First-principles data

When neutral Sn on the In site in Zr₂InSn (space group P4/mmm) (supercell of 32 atoms) is calculated with MS-B86bl, the D(E) averaged from about 0.4 eV below to about 0.4 eV above EF is 0.533 states/eV per atom.

When the (100) surface of ordered Ba₀.₇₅Sr₀.₂₅ (space group C2/m) (film thickness 9.2 Å) is calculated with vdW-DF, the D(E) averaged from about 0.2 eV below to about 0.2 eV above EF is 1.074 states/eV per atom.

We ran HISS on neutral interstitial C in MgY₈S₄ (space group C2/m) (supercell of 26 atoms) and found that its D(E) averaged from about 0.4 eV below to about 0.4 eV above EF is 0.478 states/eV per atom.

We ran optB86b-vdW on the (110) surface of FrPbSb (space group C2/m) (film thickness 8.6 Å) and found that its valence band maximum below the vacuum level is 3.65 eV.

When a neutral Cu vacancy in AuCu2InS4 (space group I-42m) (32-atom cell) is calculated with mBEEF (remark: doubtful: the average over energy may be far from the value at the Fermi level itself, and can even change the other way), the D(E) averaged from about 0.4 eV below to about 0.4 eV above EF is 0.622 states/eV per atom.

We ran PET-MAD-S 1.6 (machine-learned potential) on La₂Ir₃Hg (space group R3̄m) and found that its elastic modulus C44 is 26.75 GPa, its highest Γ-point phonon frequency of the simulation cell is 197.5 cm-1, its Hill-averaged Poisson ratio is 0.371, its longitudinal wave velocity of the polycrystalline aggregate is 3.619 km/s, its S-wave velocity of the polycrystalline material is 1.640 km/s and its Debye temperature from elastic constants is 202.1 K.

We ran HSE06 hybrid DFT on Mn4AuC2As (space group P-6m2) and found that its magnetization M is 1.49 Bohr magnetons per atom.

We ran DFT-LDA on O replacing N in V₃AsN (space group Cmcm) (site fraction 1/6) (remark: doubtful: it includes the strain energy of another functional's geometry) and found that its substitution energy E_sub is -0.66 eV.

When a neutral Ga vacancy (site 1 of 7) in Ga7P3As2Sb2 (space group P1) (28-atom cell, from the pure elements) is calculated with r2SCAN meta-GGA, the formation enthalpy is 2.67 eV.

We ran AM05 on the (110) surface of PtNiCu₃ (space group Imm2) (film thickness 4.2 Å) and found that its theoretical band gap is 0.00 eV.

We ran HSEsol on ScPdCuSn (space group F4̄3m) and found that its theoretical band gap is 0.00 eV.

When Ca replacing Ba in cubic perovskite BaZrO₃ (site fraction 1/7) is calculated with r2SCAN meta-GGA, the a-axis lattice constant is 4.197 angstrom and the lattice volume change on a per-atom basis is -0.658 %.